First-principles data

compound  space group  case  method  remark  CBM depth below vacuum [eV]
Ba2AuN  R-3m  (11-20) surface, 6.0 Å film  r2SCAN  -  2.2
GaKPo2 (101) surface  I4/mcm  film 11.0 angstroms in thickness  HISS  -  3.3
NTa (110) surface  I41md  film 17.4 angstroms in thickness  LDA  -  3.1
InGaSSe  -  Mg substituting for Ga in a sheet, 1 in 9  HSE06  doubtful  5.0